DFT results

According to r2SCAN shifted to the HSE06 gap, ErPN2 (space group P21/m) has a RI (long-wavelength limit) of 2.56, an optical dielectric constant of 6.58, a RI at 589 nm of 2.19, an optical anisotropy Δn in the long-wavelength limit of 0.646, a birefringence at a wavelength of 589 nm of 0.613 and a direct-transition absorption onset at α = 1 × 10⁴ cm⁻¹ of 1.04 eV.
According to r2SCAN + spin-orbit coupling, magnesium telluride (space group Pm-3n) has a spin-orbit split-off energy of 0.16 eV, a valence-band spin splitting of 0.00 meV, a spin-splitting parameter α of the valence band of 0.00 eV Å, a spin-splitting energy ΔE (CB) of 0.00 meV and a conduction-band spin-splitting constant α of 0.00 eV Å.